{"formula": "BaAuAl₂", "sg": "R-3m", "xc": "r2SCAN", "resistivity times mean free path along worst axis [×10⁻¹⁶ Ω m²]": 35.4, "spin polarisation of current [%]": 2}